| Formula | Case | Method | Remark | Result |
|---|---|---|---|---|
| Si | complex formed by a substitutional C dopant and N at an interstitial site, charge +1, Cs symmetry, local vibrational mode: the 3rd highest of 5, mainly a stretch of Si-C | r2SCAN | - | harmonic wavenumber 728 cm-1; harmonic wavenumber (64-site cell, one k-point) 714 cm-1; harmonic wavenumber (¹⁵N in place of ¹⁴N at the defect's N) 727 cm-1; harmonic wavenumber (¹³C in place of ¹²C at the defect's C) 707 cm-1; harmonic wavenumber (³⁰Si in place of ²⁸Si at a Si 1.69 Å from the defect's N) 724 cm-1 |
| α-cristobalite SiO2(101) surface with 4.9 single silanol groups per nm² | loss peak (mostly the O-H stretch of OH bonded to Si) in the infrared difference spectrum (after less before, reacting groups only, field normal to the surface, 20 cm-1 line width) of the step O-H* + Hf(OMe)4 → O-Hf(OMe)3* + MeOH, computational cell 1.6 nm² in area | r2SCAN+rVV10 | such values missed their lab check in r2SCAN+rVV10; the product may have lower forms | harmonic wavenumber 3773 cm-1 |